green phase BaCuO5Tm2 by r2SCAN meta-GGA -> electron effective mass along b 6.2 m₀, electron effective mass m_e* along the a direction 15 m₀
NOSe2Tb3 (C2/m) by r2SCAN meta-GGA -> electron effective mass along b 0.40 m₀, electron effective mass at 22° from the c axis 3.1 m₀, electron effective mass along a direction 4° from [101] 5.0 m₀
Ba2(CO3)F2 (Pbcn) by r2SCAN meta-GGA -> electron m* (∥ c) 0.67 m₀, electron effective mass along b 1.8 m₀, electron effective mass m_e* along the a direction 2.5 m₀
NiGaAtO6 (P-31c) by r2SCAN+U -> in-plane (ab) electron effective mass 0.33 m₀, electron m* (∥ c) 0.37 m₀
TlUWO6 (Imma) by r2SCAN+U -> electron effective mass m_e* along the a direction 0.67 m₀, electron m* (∥ c) 1.0 m₀, electron effective mass along b 1.9 m₀
HNO3 (P21/c) by r2SCAN+rVV10 -> electron effective mass along b 2.6 m₀, electron m* (∥ c) 3.9 m₀
Tl2SrMgCl6 (R-3) by r2SCAN+rVV10 -> in-plane (ab) electron effective mass 1.1 m₀, electron m* (∥ c) 0.54 m₀
Al2Ba3MoO8 (P-3m1) by r2SCAN+U -> in-plane (ab) electron effective mass 3.4 m₀
CsZnCmS3 (Cmcm) by r2SCAN+rVV10 -> electron effective mass m_e* along the a direction 0.61 m₀, electron effective mass along b 2.4 m₀, electron m* (∥ c) 2.5 m₀
Ag3AsF12 (P-1) by r2SCAN meta-GGA -> electron m* (∥ c) 0.24 m₀, m_e* at 8° from the (010) plane normal 6.4 m₀, electron effective mass at 9° from the a axis 19 m₀
Sr3LaCr2O8 (Amm2) by r2SCAN+U -> electron effective mass along b 1.5 m₀, electron effective mass m_e* along the a direction 1.5 m₀
GaHNaP (P3m1) by r2SCAN meta-GGA -> in-plane (ab) electron effective mass 0.27 m₀, electron m* (∥ c) 0.55 m₀
Br8Fe2KRb (P-1) by r2SCAN+U+rVV10 -> electron effective mass m_e* along the a direction 5.3 m₀, electron m* (∥ c) 49 m₀
AgCu3In4Te8 (P1) by r2SCAN+rVV10 -> electron effective mass m_e* along the a direction 0.062 m₀, electron effective mass along [01−1] 0.063 m₀, electron effective mass along a direction 27° from [1−1−1] 0.070 m₀
AlInSe3TeZn (P1) by r2SCAN+rVV10 -> electron effective mass along a direction 10° from [11−1] 0.17 m₀, electron effective mass along a direction 8° from [1−10] 0.21 m₀, m_e* at 20° from the ab-plane normal 0.23 m₀
CaCl2O4 (Ccce) by r2SCAN+rVV10 -> electron m* (∥ c) 0.63 m₀, electron effective mass m_e* along the a direction 0.66 m₀, electron effective mass along b 1.2 m₀